When LiMgPdAu in F-43m, no. 216 is calculated with PET-OMat-S (machine-learned potential) (remark: without LO-TO splitting), the highest optical phonon frequency at Γ is 343 1/cm.
When PbMgS2 in R-3m, no. 166 is calculated with PET-MAD-S 1.6 (machine-learned potential) (remark: without LO-TO splitting), the highest optical phonon frequency at Γ is 266 1/cm.